Calculated properties

Calculations on Cs2RbSb2Br9 [P-3m1, #164] with r2SCAN+rVV10 shifted to the HSE06 gap yield a computed absorption onset relative to the band gap of 0.04 eV, a direct absorption onset at α = 10 μm⁻¹ of 2.72 eV, an absorption coefficient at 589 nm from direct transitions of 0.00 per μm and an ideal PCE at 0.5 μm absorber thickness (direct transitions only) of 13.5 %.
With r2SCAN shifted to the HSE06 gap, we obtain for RaCu2S2 [I4/mmm, #139] a computed absorption onset relative to the band gap of 0.01 eV, a direct absorption onset at α = 10 μm⁻¹ of 2.80 eV, an absorption coefficient at 589 nm from direct transitions of 3.5 per μm and an ideal PCE at 0.5 μm absorber thickness (direct transitions only) of 28.7 %.
With r2SCAN+rVV10 shifted to the HSE06 gap, we obtain for RbMgCd3Sb3 [Pmm2, #25] a computed absorption onset relative to the band gap of 0.88 eV, a direct absorption onset at α = 10 μm⁻¹ of 1.86 eV, an absorption coefficient at 589 nm from direct transitions of 20 per μm and an ideal PCE at 0.5 μm absorber thickness (direct transitions only) of 8.6 %.
With r2SCAN+rVV10 shifted to the HSE06 gap, we obtain for Tl3US4 [Cmmm, #65] a computed absorption onset relative to the band gap of 0.12 eV, a direct absorption onset at α = 10 μm⁻¹ of 2.47 eV, an absorption coefficient at 589 nm from direct transitions of 4.5 per μm and an ideal PCE at 0.5 μm absorber thickness (direct transitions only) of 25.6 %.
Calculations on Ba2SiP2 [P21/c] with r2SCAN+rVV10 shifted to the HSE06 gap yield a computed absorption onset relative to the band gap of 0.37 eV and a direct absorption onset at α = 10 μm⁻¹ of 1.79 eV.
With r2SCAN shifted to the HSE06 gap, we obtain for Ag2As2O7 [C2/m, #12] a computed absorption onset relative to the band gap of 0.13 eV, a direct absorption onset at α = 10 μm⁻¹ of 2.24 eV, an absorption coefficient at 589 nm from direct transitions of 0.00 per μm and an ideal PCE at 0.5 μm absorber thickness (direct transitions only) of 17.7 %.
With r2SCAN shifted to the HSE06 gap, we obtain for K3Cu2Cl9 [P-3m1, #164] a computed absorption onset relative to the band gap of 0.16 eV, a direct absorption onset at α = 10 μm⁻¹ of 1.63 eV, an absorption coefficient at 589 nm from direct transitions of 60 per μm and an ideal PCE at 0.5 μm absorber thickness (direct transitions only) of 27.9 %.
With r2SCAN shifted to the HSE06 gap, we obtain for Ca2MnSe3 [Pnma, #62] a computed absorption onset relative to the band gap of 0.36 eV, a direct absorption onset at α = 10 μm⁻¹ of 3.47 eV, an absorption coefficient at 589 nm from direct transitions of 0.00 per μm and an ideal PCE at 0.5 μm absorber thickness (direct transitions only) of 3.4 %.